Calculated properties

Within r2SCAN, oxygen vacancy (V_O) close to the interface between amorphous SiO2 and amorphous InGaZnO4 (model 2) (d_int = 0.5 Å (in a-InGaZnO4, from interface #2)) (remark: one site in one model; shallow levels aren't counted; the defect moves or rebonds away from this site; a lower structure may be missing) is found to have a lowest-formation-energy charge state across the whole amorphous InGaZnO4 band gap of 2 e.

Within r2SCAN, substitutional Sn on an Ga site near the amorphous HfO2/amorphous InGaZnO4 interface (d_int = 2.9 Å (in a-InGaZnO4, from interface #1)) (remark: one site in one model; shallow levels aren't counted) is found to have a lowest-formation-energy charge state across the whole amorphous InGaZnO4 band gap of 1 e.

Within HISS, near-interface oxygen vacancy in a-Al2O3/a-InGaZnO4 (within a-Al2O3, 2.0 Å beyond interface 2, first shell of 2 Al) (remark: one site in one model; shallow levels aren't counted; a lower structure may be missing) is found to have a lowest-formation-energy charge state across the whole amorphous InGaZnO4 band gap of 2 e.